We ran HSE06 hybrid DFT on a thin (001)-oriented layer of Nb2Ta8Zr (thickness t ≈ 7 Å (ordered-cell indices), W substitution at the outermost Ta sites) and found that its density of states N(E) averaged over approximately EF ± 0.2 eV is 0.738 states/eV per atom.
When a (11-20)-oriented surface of IrCuS2 (R-3m) (14.3 Å slab) is calculated with HSE06 hybrid DFT, the calculated band gap Eg is 1.14 eV.
We ran r2SCAN meta-GGA on a (100)-oriented surface of SnZn2Ag2 (P4/mbm) (11.8 Å slab) and found that its E_surf is 0.53 J/m2.
We ran DFT (PBEsol) on a (101)-oriented surface of WVSi4 (P4/mmm) (8.8 Å slab) and found that its density of states N(E) averaged over approximately EF ± 0.2 eV is 0.615 states/eV per atom.
We ran vdW-DF-cx on Ga2PtRhCa (P4/nmm) (remark: doubtful: it includes the strain energy of another functional's geometry) and found that its ΔHf is -0.80 eV atom⁻¹.
We ran HSE06 hybrid DFT on La2Zr2GeO9 (C2/m) (remark: doubtful: it includes the strain energy of another functional's geometry) and found that its ΔHf is -3.19 eV atom⁻¹.
When a (110)-oriented surface of Cr2WTiN2 (P4mm) (4.1 Å slab) is calculated with DFT (PBEsol), the density of states N(E) averaged over approximately EF ± 0.2 eV is 0.687 states/eV per atom.
We ran r2SCAN meta-GGA on SrMo6PS7 (P1) (middle pair) and found that its minimum P–P separation is 4.687 Å.
We ran N12 on vanadium substituting for Cr (site 1 of 2) in Mn3Cr3O8 (C2/m) (1/6 substitution) (remark: not the ground state; doubtful: the moment doesn't fit the electron count, so bands are partly filled on this k-mesh) and found that its calculated occupied-unoccupied gap is 0.000 eV.
When a (110)-oriented surface of Bi4Rh (P4/nbm) (6.6 Å slab) is calculated with r2SCAN meta-GGA, the density of states N(E) averaged over approximately EF ± 0.2 eV is 0.382 states/eV per atom.
When a (10-10)-oriented surface of AlCuCe (P-62m) (5.9 Å slab) is calculated with PBEsol+SOC, the workfunction is 2.74 eV.
When InAl6Sb7 (R3m) is calculated with PET-OMAD-S+D3(BJ) (machine-learned potential), the elastic tensor component C44 is 23.54 GPa, the VRH Poisson's ratio is 0.286 and the empirically estimated Vickers hardness is 4.061 GPa.